First-principles data

1. rearranged form of bare C54-TiSi2(001), after adsorbing 7.7 Br per nm², reaction Br(g) → Br(surface), 1.57 nm² cell: r²SCAN+rVV10 (remark: not checked against measurements; a rebuilt layer, which a real surface needn't reach) average ΔE of reaction over the coverage range from zero to the present coverage -3.28 eV
2. single Sr atom on free-standing monolayer 1H-MoSe2 with a V_MoSe3 vacancy complex (one Mo and three neighbouring Se, cut from the upper face), adsorption from the upper side, 77 sheet atoms per supercell: HSE06+rVV10 on r²SCAN+rVV10 geometries highest occupied level relative to vacuum on the atom side -4.69 eV, ε_LUMO relative to E_vac on the atom's side -3.87 eV
3. a single Mn adatom on Rh(110): transition-state theory on r²SCAN+rVV10 with PBEsol's prefactor (remark: this method missed its lab check on barriers; the slab's magnetism may be an artefact; the prefactor is assumed, and may be tenfold off) kex per path, adatom ↔ surface atom (T = 25 °C) 20 s⁻¹, kex per path, adatom ↔ surface atom (T = 100 °C) 3300 s⁻¹, kex per path, adatom ↔ surface atom (T = 250 °C) 1.1e+06 s⁻¹, kex per path, adatom ↔ surface atom (T = 400 °C) 2.9e+07 s⁻¹
4. pristine (0001) facet of β-phase Si3N4, surface N atom (bonded to H and 2 Si; 0.3 Å below the adsorbate-free surface's top heavy atom) beside reacted C2H6 (split into C2H5 (on Si) and H (on N)), adsorption density 0.67 nm⁻²: r²SCAN+rVV10 (remark: the surface is metastable, as it has a lower form; other products may be lower) r(N-H) 1.02 Å, minimum bond distance r_min(N–Si) 1.67 Å, distance from N to its farthest bonded Si neighbor 1.76 Å
5. bare Ir(111), band of the C-C stretch of CH3 bonded to C (2 modes per cell) at the reacting site before the step ZnEt* → Zn* + Et* (earlier: ZnEt2 dissociates at its bond to Et), 1.0 nm² cell: r²SCAN+rVV10 (remark: such values missed their lab check in r2SCAN+rVV10; noisy force constants) lowest harmonic frequency in the band 1003 cm-1, harmonic wavenumber of the highest mode in the band 1022 cm-1
6. tetragonal hafnium silicate (space group I4_1/amd), phosphorus–lanthanum complex (PSi–LaHf), charge -1, spin 1/2, about C1 symmetry, nucleus: La with 8 O at 2.31 to 2.49 Å, part of the defect, 3.84 Å from the atom with the most spin: DD-PBE0 on HSE06 geometries (remark: this charge is never the stable one; the isotropic part lacks core polarization) isotropic part of the ¹³⁹La hyperfine tensor 3.35 MHz, ¹³⁹La dipolar hyperfine term A_dip (A∥ = A_iso + 2A_dip) 0.39 MHz
7. rearranged form of amorphous Al2O3 with F, one impact of a neutral 5 eV H atom, incident along the normal, on a line that passes 1.32 Å from F 0.7 Å above the top and 1.45 Å from Al 0.5 Å below the top, slab at 0 K, at the moment of the greatest force on the projectile: RPBE on r²SCAN geometries (remark: not checked against measurements; one trajectory, not a mean; a learned potential made the glass) potential energy change ΔE_pot from the resting slab and far-off projectile 2.63 eV
8. Ag(111) (clean surface), ordered monolayer of the amine C12H27N (R-NH2 → RNH2*, R = dodecyl), coverage 4.63 molecules nm⁻², 1 per surface cell: r²SCAN+rVV10 on rev-vdW-DF2 geometries (remark: not checked against measurements) ΔE_rxn per molecule (vs uncoated surface + gas, negative if favourable) -1.48 eV, bare-substrate work function 4.53 eV
9. amorphous In-Ga-O with In:Ga = 1:2, In atom (bonded to 5 O at 2.07 to 2.15 Å), quenched sample no. 5, free of defects: LAK on r²SCAN geometries (remark: such values missed their lab check, which had only other elements; a learned potential made the glass) C_Q (e²qQ/h) of ¹¹⁵In 272 MHz
10. Ge(100)-(2×1) with one OH and one H coadsorbed on each dimer in a non-alternating arrangement along the row, F atom (bonded to Ge of the surface) of reacted XeF2 (split into Xe (with no bond to the surface) and 2 × F (on Ge)), adsorption density 0.78 nm⁻²: r²SCAN+rVV10 (remark: other products may be lower) fluorine–germanium bond distance to the surface 1.79 Å, vertical position with respect to the top non-H surface atom prior to adsorption -1.0 Å
11. NO(ads) on Ru(0001) at a preadsorbed hfac coverage of 1.3 nm⁻², 1.59 nm² cell, hfac: hexafluoroacetylacetonate: optB88-vdW//rev-vdW-DF2 (remark: the same calculation in rev-vdW-DF2 missed its lab check on clean surfaces; the clean surface's cell may differ in width) change in E_ads with respect to the pristine surface (positive = less strongly bound) -0.06 eV
12. diamond cubic silicon (space group Fd-3m), silicon–bismuth complex (Si_i–Bi_Si), spin-1/2 center with charge 0, near-Cs symmetry: HSE06 hybrid DFT total spin population on the Bi atoms 0.40 electrons, total spin population on the Si atoms 0.60 electrons
13. one Cl atom replacing one O atom in amorphous In-Ga oxide (In:Ga atomic ratio 2:1): HSE06 (relaxed in HSE06) (remark: a learned potential made the glass; not checked against measurements; only 4 of 8 sites gave a value; the sites that gave a value needn't be typical; some of the neutral vacancies are shallow in r2SCAN, and may ionise in a larger cell) standard deviation over sites of the Fermi level, counted upwards from the conduction band minimum, at which the ion takes two electrons and parts into a neutral O vacancy and a distant ion (charge +1) 0.34 eV
14. amorphous In-Zn oxide (In:Zn = 1:3), O atom (bonded to 5 Zn at 1.96 to 2.21 Å), defect-free, quenched sample 5: r²SCAN with semicore states (remark: such values missed their lab check; a learned potential made the glass) ¹⁷O quadrupole coupling constant (C_Q) 2.03 MHz
15. cubic Al8SbAs7 (space group F-43m), erbium atom occupying an aluminum lattice site (ErAl), ordered alloy, 16e, As×4 at 2.48 Å on average, optimal growth conditions for the defect, Δμ_Er = -2.27 eV, Δμ_Al = 0 eV (elemental reference): r²SCAN with HSE06 band edges (remark: the guest's 4f shell is frozen; not checked against measurements) defect formation energy of the 0 charge state for EF at the valence band edge 1.69 eV, midgap formation energy 1.69 eV
16. interstitial Pd in amorphous Ta75Si25, largest-void insertion with ionic relaxation, mean of the per-site values: PBEsol on r²SCAN geometries (remark: the same calculation in r2SCAN missed its lab check; a learned potential made the glass; single hops understate the barrier to diffusion) migration barrier of the lowest-energy single hop, relative to its starting site 0.81 eV, solution energy at the easiest hop's saddle against bulk Pd 1.26 eV
17. Al(111) surface, no adsorbates or surface termination groups, reaction Br* + H* → HBr (ligand's removal by adsorbed hydrogen; following HBr → Br* + H*), surface cell area 1.10 nm²: transition-state theory on RPBE//r²SCAN+rVV10 (remark: not checked against measurements; the products lie above the transition state; this method's largest rise lies between other states) log10 kIS→TS (k in s⁻¹, IS = start of the path) at 100 °C 1.2, log10 kIS→TS (k in s⁻¹, IS = start of the path) at 200 °C 3.8, log10 kIS→TS (k in s⁻¹, IS = start of the path) at 300 °C 5.6, log10 kIS→TS (k in s⁻¹, IS = start of the path) at 400 °C 6.8
18. HCOOH(ads) → CHOH(ads) + O(ads) on Mo(110) at a CO precoverage of 7.1 nm⁻², 1.12 nm² surface supercell: rev-vdW-DF2 (remark: this method missed its lab check on clean surfaces' barriers; the barrier may be far too high, as the top wasn't joined to the reactant; no saddle, as the path falls straight to the products) maximum energy along the proposed reaction path, relative to the adsorbed reactant 0.31 eV, maximum of the proposed path's energy profile (separately adsorbed products set to zero) 1.32 eV
19. amorphous 1:4:1 indium-gallium-zinc oxide, In atom (bonded to 5 O; to 6 O without the defect; 2.52 Å from the defect) at an O vacancy holding one H (charge -1; as H on metal; the missing O was bonded to 1 In and 3 Ga; nearest metals Ga at 1.8 Å, Ga at 2.0 Å, In at 2.5 Å, Ga at 2.5 Å and Ga at 3.1 Å): HSE06 on r²SCAN geometries (remark: such values missed their lab check, which had only other elements; a learned potential made the glass; metals trap two of the electrons, and in HSE06 such forms are almost never as stable as charge +1) C_Q (e²qQ/h) of ¹¹⁵In 208 MHz
20. CH3 adsorbed on the Cp-precovered, Co/Si-terminated CoSi(100) surface (1.9 Cp/nm²), 1.56 nm² surface supercell: rev-vdW-DF2 (remark: this method missed its lab check on clean surfaces) adsorption energy (negative values indicate binding) -2.23 eV
21. the aqueous cleavage of the Si-N bond of Si(OH)3-NHSi(NH2)3 (a cluster model of silicon nitride) by water, 3 further explicit waters, in pure water, associative path: ωB97M-V/C-PCM//B3LYP-D4 (remark: this method missed its lab check; the change with temperature is unreliable; ωB97M-V's Si-N barriers are far below those from measured etch rates) common logarithm of the transition-state theory (TST) rate per bond per second in pure water at 80 °C -1.0, common logarithm of the transition-state theory (TST) rate per bond per second in pure water at 160 °C -0.1
22. a single Co adatom on Ta(110) with Cr in a quarter of its top layer: transition-state theory on r²SCAN+rVV10 with PBEsol's prefactor (remark: not checked against measurements; functionals disagree on its spin; the added element's arrangement is assumed) surface-diffusion hop rate per path, lowest-barrier direction, 25 °C 1.3 s⁻¹, surface-diffusion hop rate per path, lowest-barrier direction, 100 °C 400 s⁻¹, surface-diffusion hop rate per path, lowest-barrier direction, 250 °C 260000 s⁻¹, surface-diffusion hop rate per path, lowest-barrier direction, 400 °C 9.5e+06 s⁻¹
23. MgZnO2 (Pmc21) with Nb on 6.25% of the Mg sites (1.3×10²¹ cm⁻³), ordered alloy, periodic array of neutral dopants, at the undoped r2SCAN lattice, no spin-orbit coupling: LAK on r²SCAN geometries (remark: not checked against measurements) CBM weight on Nb 2.4 %, minority-minus-majority spin splitting of the conduction band minimum (CBM) 0.049 eV
24. Al vacancy near the interface of pseudomorphic Al0.5Ga0.5N on GaN(0001), Al0.5Ga0.5N side of interface 2, which is the N-polar (000-1) face of GaN, 3.5 Å in, 4 N nearest neighbours: HSE06 hybrid DFT (remark: one site in one model; the defect moves or rebonds away from this site; not converged with the cell's size; this method missed its lab check; includes rebonding) ΔQ (+3/0) 11.4 amu^½ Å
25. amorphous 2:3:1 indium-gallium-zinc oxide, O atom (neighbours Ga at 1.84 Å (which has 4 O), Ga at 1.91 Å (5 O), In at 2.22 Å (5 O); 2.49 Å from the defect) at an O vacancy (charge 0; the missing O was bonded to 1 In and 2 Ga; nearest metals Ga at 1.5 Å, In at 1.9 Å, Ga at 2.4 Å, Ga at 3.3 Å and Ga at 3.7 Å): HSE06 on r²SCAN geometries (remark: such values missed their lab check; a learned potential made the glass) ¹⁷O quadrupole coupling constant (C_Q) 5.48 MHz, electric field gradient asymmetry parameter 0.01
26. Tl-substituted Si3Ge (P-4m2, 2.08% of Si atoms replaced, dopant density 7.5×10²⁰ cm⁻³), chemically ordered alloy, neutral supercell dopants, site coordinated by 2 Si + 2 Ge, host r2SCAN lattice constants, mm2 site symmetry, SOC neglected: HSE06 on r²SCAN geometries (remark: not checked against measurements; another form is close in energy, and other methods may prefer it) energy of the conduction-band valley on the Γ→Z line at 0.33 of its length relative to the CB minimum, undoped host 0.179 eV, variation with doping of Ec − E_CBM for the valley at 0.33 of the way from Γ to Z 0.002 eV
27. fluorinated rutile SnO2(110) (9.3 F/nm²), reaction Sn* + 4 F* + 3 Si(CH3)3(OCH3)(g) → Sn vacancy + SnF(OCH3)3(g) + 3 SiF(CH3)3(g) at a top Sn atom (originally bonded to 5 O and 1 F), surface unit cell of 1.29 nm²: ωB97M-V//r²SCAN+rVV10 (remark: r2SCAN+rVV10 missed its lab check on which materials etch; sensitive to the slab's thickness; the last uptake includes an O atom's return to its site) overall energy of reaction per atom etched 5.23 eV
28. tetragonal dititanium nitride (space group P4_2/mnm), zinc in an interstitial position (Zn_i): RPBE on r²SCAN geometries (remark: not checked against measurements) solution energy of Zn relative to bulk Zn 3.92 eV
29. orthorhombic silicon carbodiimide nitride (space group Aea2), ruthenium atom occupying a silicon lattice site (RuSi): r2SCAN meta-GGA (remark: the spin is unsure) unpaired-spin count for q = +1 1, unpaired-spin count for q = 0 0.0, unpaired-spin count for q = -1 1, m_loc(Ru), q = +1, PAW-sphere projection 0.53 μB, m_loc(Ru), q = -1, PAW-sphere projection 0.74 μB
30. alpha-gallium nitride, fluorine–magnesium complex (F_i–Mg_Ga), charge 0, Cs symmetry, local vibrational mode: the 2nd highest of 6, mostly of atoms other than the defect's F and Mg: RPBE at r²SCAN's lattice (remark: may lie within the host's longitudinal optical band) harmonic wavenumber ν̃ 750 cm-1
31. one Ti adatom on strained W(110) (εxx = εyy = +1.5%): DFT (PBEsol) (remark: the same calculation in r2SCAN+rVV10 missed its lab check on metal adatoms) E_ads (vs. isolated atom, negative = bound) -5.982 eV
32. a free-standing (-111) film of 6 cation layers cut from monoclinic (P21/c) HfO2, with 2 H2O taken up on each face, doped with 1 Al for Hf and 1 interstitial H per 44 Å² cell, dopants in the middle layers: r²SCAN+rVV10 (remark: not checked against measurements) energy of solution of aluminum from corundum and H2O, forming monoclinic HfO2 1.076 eV per Al